First-principles data

Q: What does ωB97M-V//ωB97X-D3(BJ) give for the gas-phase dissociation AlMe(NHtBu) → AlMe + NHtBu (remark: not checked against measurements)?
A: The bond dissociation energy at 0 K is 2.55 eV.

Task: estimate the r²SCAN-D4//ωB97X-D3(BJ) result for the gas-phase dissociation AlF3(thf) → AlF3 + THF (thf: tetrahydrofuran) (remark: not checked against measurements).
Answer: bond dissociation energy at 0 K 1.70 eV

Task: estimate the B2GP-PLYP-D3(BJ)//ωB97X-D3(BJ) result for the reaction Pd(PF3)2(g) → Pd(PF3)(g) + PF3(g) (remark: not checked against measurements).
Answer: bond dissociation energy at 0 K 1.38 eV

Task: estimate the PBE0-D3(BJ)//ωB97X-D3(BJ) result for the splitting of a free MoCl2I molecule into neutral MoClI and Cl fragments (remark: not checked against measurements).
Answer: bond dissociation energy at 0 K 3.91 eV

Q: What does B2GP-PLYP-D3(BJ)//ωB97X-D3(BJ) give for the reaction Mg(CF3)2(g) → Mg(CF3)(g) + CF3(g) (remark: not checked against measurements)?
A: The bond dissociation energy at 0 K is 2.68 eV.

Task: estimate the CCSD(T)//ωB97X-D3(BJ) result for the gas-phase dissociation ZnMe(nPr) → ZnMe + nPr (remark: not checked against measurements).
Answer: bond dissociation energy at 0 K 3.06 eV

Q: What does CCSD(T)//ωB97X-D3(BJ) give for the splitting of a free AsOI2 molecule into neutral AsI2 and O fragments (remark: not checked against measurements)?
A: The bond dissociation energy at 0 K is 3.47 eV.

Q: What does PBE0-D3(BJ)//ωB97X-D3(BJ) give for the gas-phase dissociation SeCl(OEt) → Se(OEt) + Cl (remark: not checked against measurements)?
A: The bond dissociation energy at 0 K is 2.69 eV.

Q: What does CCSD(T)//ωB97X-D3(BJ) give for the splitting of a free MoHF4 molecule into neutral MoF4 and H fragments (remark: not checked against measurements)?
A: The bond dissociation energy at 0 K is 1.81 eV.

Task: estimate the PBE0-D3(BJ)//ωB97X-D3(BJ) result for the gas-phase dissociation GeCl3(OiPr) → GeCl3 + OiPr (remark: not checked against measurements).
Answer: bond dissociation energy at 0 K 3.51 eV

Q: What does ωB97M-V//ωB97X-D3(BJ) give for the reaction FeH2(CO)4(g) → FeH2(CO)3(g) + CO(g) (remark: not checked against measurements)?
A: The bond dissociation energy at 0 K is 1.76 eV.

Task: estimate the ωB97M-V//ωB97X-D3(BJ) result for the gas-phase dissociation HfMe → Hf + CH3 (remark: not checked against measurements; an atom's spin-orbit lowering may be too small).
Answer: bond dissociation energy at 0 K 2.97 eV

Q: What does PBE0-D3(BJ)//ωB97X-D3(BJ) give for the reaction IrH(PF3)2(g) → IrH(PF3)(g) + PF3(g) (remark: not checked against measurements)?
A: The bond dissociation energy at 0 K is 2.10 eV.

Task: estimate the ωB97M-V//ωB97X-D3(BJ) result for the reaction BCl(AsH3)(g) → BCl(g) + AsH3(g) (remark: not checked against measurements; the neutral has a lower form).
Answer: bond dissociation energy at 0 K 0.02 eV

Q: What does r²SCAN-D4//ωB97X-D3(BJ) give for the gas-phase dissociation InH2(NHMe) → InH2 + NHMe (remark: not checked against measurements)?
A: The bond dissociation energy at 0 K is 2.73 eV.

Q: What does CCSD(T)//ωB97X-D3(BJ) give for the gas-phase dissociation AlMe(PH3) → Al(PH3) + CH3 (remark: not checked against measurements)?
A: The bond dissociation energy at 0 K is 2.87 eV.

Task: estimate the ωB97M-V//ωB97X-D3(BJ) result for the gas-phase dissociation WO2(NMe2)2 → WO2(NMe2) + NMe2 (remark: not checked against measurements).
Answer: bond dissociation energy at 0 K 3.78 eV

Q: What does ωB97M-V//ωB97X-D3(BJ) give for the gas-phase dissociation Zn(SiMe3) → Zn + SiMe3 (remark: not checked against measurements)?
A: The bond dissociation energy at 0 K is 0.60 eV.

Q: What does B2GP-PLYP-D3(BJ)//ωB97X-D3(BJ) give for the gas-phase dissociation Rh(MeCp)(cod) → Rh(MeCp) + cod (cod: 1,5-cyclooctadiene) (remark: not checked against measurements)?
A: The bond dissociation energy at 0 K is 4.28 eV.

Q: What does PBE0-D3(BJ)//ωB97X-D3(BJ) give for the gas-phase dissociation MoO2(acac) → MoO(acac) + O (acac: acetylacetonato) (remark: not checked against measurements; a ground state's spin is unsure)?
A: The bond dissociation energy at 0 K is 6.33 eV.

Q: What does PBE0-D3(BJ)//ωB97X-D3(BJ) give for the gas-phase dissociation SiH2(NSi2H6) → SiH2 + NSi2H6 (remark: not checked against measurements)?
A: The bond dissociation energy at 0 K is 3.81 eV.

Q: What does CCSD(T)//ωB97X-D3(BJ) give for the gas-phase dissociation AlMe(OSiMe3) → Al(OSiMe3) + CH3 (remark: not checked against measurements)?
A: The bond dissociation energy at 0 K is 1.34 eV.

Q: What does CCSD(T)//ωB97X-D3(BJ) give for the gas-phase dissociation MgMe(OH) → Mg(OH) + CH3 (remark: not checked against measurements)?
A: The bond dissociation energy at 0 K is 2.74 eV.

Q: What does PBE0-D3(BJ)//ωB97X-D3(BJ) give for the splitting of a free ZrF4(C2H4) molecule into neutral ZrF3(C2H4) and F fragments (remark: not checked against measurements)?
A: The bond dissociation energy at 0 K is 5.71 eV.

Q: What does ωB97M-V//ωB97X-D3(BJ) give for the gas-phase dissociation TiCl(OMe)2 → TiCl(OMe) + OCH3 (remark: not checked against measurements)?
A: The bond dissociation energy at 0 K is 4.50 eV.

Q: What does PBE0-D3(BJ)//ωB97X-D3(BJ) give for the gas-phase dissociation SiMe2(NH2) → SiMe(NH2) + CH3 (remark: not checked against measurements)?
A: The bond dissociation energy at 0 K is 2.21 eV.

Task: estimate the r²SCAN-D4//ωB97X-D3(BJ) result for the splitting of a free SiF3Cl molecule into neutral SiF3 and Cl fragments (remark: not checked against measurements).
Answer: bond dissociation energy at 0 K 4.93 eV

Q: What does PBE0-D3(BJ)//ωB97X-D3(BJ) give for the reaction Co(OH)2(g) → Co(OH)(g) + OH(g) (remark: not checked against measurements)?
A: The bond dissociation energy at 0 K is 4.23 eV.

Task: estimate the PBE0-D3(BJ)//ωB97X-D3(BJ) result for the splitting of a free SiFCl2I molecule into neutral SiCl2I and F fragments (remark: not checked against measurements).
Answer: bond dissociation energy at 0 K 6.17 eV

Task: estimate the CCSD(T)//ωB97X-D3(BJ) result for the gas-phase dissociation YOF → YO + F (remark: not checked against measurements).
Answer: bond dissociation energy at 0 K 5.88 eV

Task: estimate the r²SCAN-D4//ωB97X-D3(BJ) result for the gas-phase dissociation SiF(NMe2)2 → Si(NMe2)2 + F (remark: not checked against measurements).
Answer: bond dissociation energy at 0 K 4.89 eV

Q: What does B2GP-PLYP-D3(BJ)//ωB97X-D3(BJ) give for the gas-phase dissociation ZnMe(OAc) → ZnMe + OAc (remark: not checked against measurements)?
A: The bond dissociation energy at 0 K is 4.51 eV.